1. cesium barium rhodium hydride (CsBaRhH₆) [F-43m]: at 0 K, r²SCAN largest linear electro-optic coefficient at constant strain 8.59 pm/V, maximum clamped electro-optic figure of merit n³r 54.3 pm/V, maximum ratio of clamped n³r to the dielectric constant in the field direction 5.64 pm/V
2. Ba2BiSbAs [Imm2]: r²SCAN+rVV10 formation energy per atom -1.0 eV atom⁻¹
3. Sc₂PS [R-3m]: r²SCAN volume 18 A^3/atom
4. ordered In₀.₂₅Al₀.₇₅Sb [I-42m]: r²SCAN+rVV10 effective mass of electrons 0.35 m0
5. Bi₂LaTe₂I₅ [P2₁/m]: HSE06+D3 theoretical band-gap energy 1.3 eV
6. cesium sulfide (Cs₂S) [Fm-3m]: r²SCAN+rVV10 D_calc 3.76 g/cm³, energy relative to the most stable decomposition products 15 meV/atom, E_coh per atom 2.81 eV atom⁻¹; vs experimental value: Cs2S (Pnma): density 4.15 g/cm³ (pycnometric), cohesive energy 191 kcal/mol (298 K)
7. 1T-HfS₂ [P-3m1]: a calculation of effective masses (r²SCAN on HSE06+D3's structure, without spin-orbit coupling) avg. mh* 0.66 m0, electron density-of-states effective mass 2.08 m0, smallest principal value of the conduction-band effective mass tensor 0.47 m0, electron effective mass in the heaviest direction 2.42 m0, interband spacing to the next-higher band at the electron band edge 3.12 eV, DOS effective mass md* for holes 1.62 m0
8. lead oxide (PbO) [R-3]: PBE D_calc 7.04 g/cm³, energy relative to the most stable decomposition products 65 meV/atom, E_coh per atom 4.06 eV atom⁻¹; vs experimental value: PbO (phase not stated): density 9.6 g/cm³; PbO (red, P4/nmm): cohesive energy 3.4214 eV per atom (0 K)
9. Ba2Mg2GeN4 [Ibam]: r²SCAN volume 16 A^3/atom
10. thorium antimonide (Th₅Sb₄) [P6₃/mcm]: r²SCAN+rVV10 formation energy per atom -1.0 eV atom⁻¹
11. ordered CsCl₀.₅I₀.₅O₂ [I-42m]: r²SCAN volume 28 A^3/atom
12. Mo₃Hf₃SiSb₂ [P-62m]: r²SCAN volume 18 A^3/atom